Simulation summary

tetragonal potassium lanthanum zirconium oxide KLaZr$_{2}$O$_{6}$ [I$\bar{4}$2m], +2.4% equibiaxial strain in (001) / r²SCAN / lattice constant a 5.884 Å / lattice constant c 8.296 Å / density 5.277 g/cm³ / mean distance to the nearest neighbour 2.212 Å / shortest distance from Zr to its first shell of neighbours 2.074 Å / longest distance from Zr to its first shell of neighbours 2.141 Å
rhombohedral lithium tantalum niobium oxide Li$_{2}$TaNbO$_{6}$ [R3], at 3 GPa / GGA-PBEsol / lattice constant a 5.094 Å / lattice constant c 13.71 Å / density 6.203 g/cm³ / mean distance to the nearest neighbour 1.922 Å / shortest distance from Ta to its first shell of neighbours 1.905 Å / longest distance from Ta to its first shell of neighbours 2.070 Å